{"compound": "LaScTa2O8", "space_group": "P2, no. 3", "method": "BLYP", "remark": "doubtful: it includes the strain energy of another functional's geometry", "energy of mixing ΔE_mix (reference states: LaTaO4 and ScTaO4, both in space group P2/c) [meV atom⁻¹]": 51.1}